Calculated properties

quartz (SiO2) (P3221, trigonal), Sn_Si, charge -1, spin 1/2, about C1 symmetry, nucleus: O with 1 Si at 1.59 Å and 1 Sn at 2.03 Å, 2.03 Å from the atom with the most spin / DD-PBE0 on HSE06 geometries (remark: a lower, rearranged state exists) / ¹⁷O hyperfine coupling (Axx + Ayy + Azz)/3: -130 MHz / oxygen-17 anisotropic hyperfine constant b, defined by A∥ = a + 2b: -28.8 MHz / nuclear quadrupole coupling constant of ¹⁷O: 3.62 MHz / atomic spin population (Voronoi partitioning): 0.176 electrons
monoclinic HfO2 (P21/c, monoclinic), Mo_i, charge -3, spin 1/2, about C1 symmetry, nucleus: O with 4 Hf at 2.11 to 2.25 Å, 3.63 Å from the atom with the most spin / DD-PBE0 on HSE06 geometries (remark: this charge is never the stable one) / ¹⁷O hyperfine coupling (Axx + Ayy + Azz)/3: -9.01 MHz / oxygen-17 anisotropic hyperfine constant b, defined by A∥ = a + 2b: -2.55 MHz / nuclear quadrupole coupling constant of ¹⁷O: -0.96 MHz / atomic spin population (Voronoi partitioning): 0.042 electrons